Simulation summary

- the reaction Ru(EtCp)2* + H* → Ru(EtCp)* + EtCpH* on Al-terminated RuAl(100) precovered with 13.6 H per nm², 1.61 nm² cell, EtCpH: 1-ethylcyclopentadiene: RPBE//rev-vdW-DF2 (remark: only an estimate, as no saddle converged; it binds differently on the clean surface; the clean surface's cell may differ in width; the clean surface's value is doubtful) change in apparent activation energy relative to the clean surface, both measured from the gas phase -1.10 eV